1. La2NiPtZn4 (space group Amm2): r²SCAN V/N 19 Å³ per atom